Computed values

tau-MnAl (P4/mmm); r2SCAN; interband imaginary permittivity ε″ at 3 eV: 13; interband imaginary permittivity ε″ at 5 eV: 12